When a (110)-oriented surface of V₉Mo₂ in C2/m (11.9 Å thick film) is calculated with HSE06 (remark: doubtful: it includes the strain energy of another functional's geometry), the γ_surf is 2.9 J/m2.
When a (100)-oriented surface of Ag₂CdSiS₄ in I4̄2m (5.5 Å thick film) is calculated with r2SCAN, the γ_surf is 0.6 J/m2.
We ran optB88-vdW on a (112̄0)-oriented surface of ordered LaPtSb₀.₅P₀.₅ in P3m1 (6.6 Å thick film) (remark: doubtful: it includes the strain energy of another functional's geometry) and found that its γ_surf is 1.1 J/m2.
When a (100)-oriented surface of CaHf₂Ir₂ in I4/mmm (8.8 Å thick film) is calculated with PBEsol, the γ_surf is 1.7 J/m2.
When the (100) surface of LaPt2B2C in I4/mmm (5.8 Å film) is calculated with PBEsol, the γ_surf is 2.0 J/m2.
When the (010) surface of Cs2In2As2O in C2/m (8.7 Å film) is calculated with HSE06, the γ_surf is 0.4 J/m2.
We ran vdW-DF-cx on the (11-20) surface of MgZnSSe in R3m (8.0 Å film) (remark: doubtful: it includes the strain energy of another functional's geometry) and found that its γ_surf is 0.7 J/m2.
We ran SevenNet-0 (machine-learned potential) on a (100)-oriented surface of VMn₂Al₅ in I4/mmm (5.7 Å thick film) and found that its γ_surf is 1.5 J/m2.
When a (100)-oriented surface of ErCu₂Si₂ in I4/mmm (3.9 Å thick film) is calculated with PBEsol, the γ_surf is 1.6 J/m2.
When a (110)-oriented surface of B₂PAs in I4̄2d (11.5 Å thick film) is calculated with PBEsol, the γ_surf is 1.9 J/m2.
We ran HSE06 on a (110)-oriented surface of Zr₂PdAl in P4/mmm (4.2 Å thick film) (remark: doubtful: it includes the strain energy of another functional's geometry) and found that its γ_surf is 1.6 J/m2.
When a (112̄0)-oriented surface of ordered ScSe₀.₅S₀.₅ in P6₃/mmc (7.3 Å thick film) is calculated with HSE06 (remark: doubtful: it includes the strain energy of another functional's geometry), the γ_surf is 1.1 J/m2.
When a (112̄0)-oriented surface of Hf₂ZrC₂N in P3m1 (8.1 Å thick film) is calculated with r2SCAN+SOC (remark: doubtful: it includes the strain energy of another functional's geometry), the γ_surf is 3.5 J/m2.
We ran r2SCAN on a (001)-oriented surface of LaSbO₄ (lanthanum orthoantimonate) in C2/c (10.2 Å thick film) and found that its γ_surf is 1.2 J/m2.
When a (010)-oriented surface of Ru₃Co₂Cu in Amm2 (7.9 Å thick film) is calculated with r2SCAN (remark: doubtful: it includes the strain energy of another functional's geometry), the γ_surf is 2.6 J/m2.
When a (100)-oriented surface of Sc₅GeTe₄ in I4/m (13.7 Å thick film) is calculated with HSE03 (remark: doubtful: it includes the strain energy of another functional's geometry), the γ_surf is 0.8 J/m2.
When the (110) surface of ZrPdAg in I4mm (4.9 Å film) is calculated with mBEEF (remark: doubtful: it includes the strain energy of another functional's geometry), the γ_surf is 1.3 J/m2.
When a (110)-oriented surface of Sc₅Co₄Cu in P4/mmm (4.3 Å thick film) is calculated with r2SCAN, the γ_surf is 1.6 J/m2.
When a (101)-oriented surface of SrRuGa in P4/nmm (15.1 Å thick film) is calculated with MACE-MPA-0 (machine-learned potential), the γ_surf is 0.9 J/m2.
We ran r2SCAN+rVV10 on a (112̄0)-oriented surface of KIrF₆ (potassium hexafluoroiridate(V)) in R3̄m (11.4 Å thick film) and found that its γ_surf is 0.2 J/m2.
When a (101̄1)-oriented surface of RaSb₂O₆ in P3̄1m (11.0 Å thick film) is calculated with HSE06, the γ_surf is 0.8 J/m2.
When the (110) surface of Ca2AgN in Cmcm (10.4 Å film) is calculated with MS0 (remark: doubtful: it includes the strain energy of another functional's geometry), the γ_surf is 1.1 J/m2.
When a (100)-oriented surface of LaPd₆Te₂ in I4mm (8.2 Å thick film) is calculated with BEEF-vdW (remark: doubtful: it includes the strain energy of another functional's geometry), the γ_surf is 0.8 J/m2.
We ran SevenNet-l3i5 (machine-learned potential) on a (100)-oriented surface of CaPtZnAl₂ in I4mm (12.4 Å thick film) and found that its γ_surf is 0.9 J/m2.